Within PBEsol, Zr2W2C3 (space group R-3m, #166) is found to have a bulk modulus K of 279 GPa.
Within PBEsol, TaMoN (space group R3m) is found to have a bulk modulus K of 302 GPa.
Within MACE-MPA-0 (machine-learned potential), Zr2Ni2Sb (space group P4/mbm, #127) is found to have a bulk modulus K of 122 GPa.
Within PET-OMat-S (machine-learned potential), TiCu2Ag6 (space group Immm, #71) is found to have a bulk modulus K of 99 GPa.
Within MACE-MPA-0 (machine-learned potential), VCo8 (space group I4/mmm) is found to have a bulk modulus K of 214 GPa.
Within r2SCAN, Ba3MnSb2O6 (space group P-3m1, #164) is found to have a bulk modulus K of 77 GPa.
BaSr5S2Te2Se2 (space group Pm, #6) was studied in PBEsol, where its bulk modulus K equals 43 GPa.
Ti3Mo2Pt (space group Cmmm, #65) was studied in EAM (force field), where its bulk modulus K equals 173 GPa.
Rh5Co7 (space group P3m1) was studied in PBEsol, where its bulk modulus K equals 246 GPa.
Co6Ge2Si (space group P-62m, #189) was studied in PET-OMat-S (machine-learned potential), where its bulk modulus K equals 178 GPa.
Within PBEsol, Au6Ag5Cu (space group Immm, #71) is found to have a bulk modulus K of 150 GPa.
Within SevenNet-l3i5 (machine-learned potential), Sc2InAlC (space group P4/mmm, #123) is found to have a bulk modulus K of 104 GPa.